First-principles data

Task: estimate the r2SCAN+rVV10 result for H/Os(0001) (single adatom).
Answer: distance to the nearest Os atom (at its lowest site) 1.93 Å, height above the clean surface's outermost atom (at its lowest site) 1.08 Å, Bader charge (at its lowest site) -0.27 e, magnitude of its Hirshfeld spin moment (at its lowest site) 0.00 μB and energy in the hcp hollow less that in the fcc hollow 0.064 eV